DFT results

Crystal & Space group & Case & Functional & Remark & Result \\
\hline
SnSb & I-4m2 & (100) surface, 5.9 Å film & DFT-PBE & - & WF 4.04 eV \\
ordered In0.5Ga0.5S0.25Se0.75 & P3m1 & Pb replacing In (next to 1 Ga and 3 S), 12.5% Pb doping & PBE+D3 & doubtful: the moment doesn't fit the electron count, so bands are partly filled on this k-mesh & total magnetic moment per cell 0.707 Bohr magnetons; maximum spin magnetic moment on a single atom 0.167 Bohr magnetons \\
ordered Hf0.5Zr0.5N & Pmmn & (001) surface, film thickness 11.0 Å & DFT (r2SCAN) & - & calculated band gap 0.00 eV \\
SbPbAsO6 & P312 & (11-20) surface, film thickness 5.2 Å & DFT (r2SCAN) & - & average nearest-neighbor distance 1.857 Å; slab thickness between the outermost nuclei 4.188 Å; minimum distance between any two atoms 1.662 Å \\